Computed values

DFT-HSE06 predicts that Ag5Cu3 [P2/m] (-0.8% biaxial strain in the (001) plane) has a calculated band gap of 0.0 eV.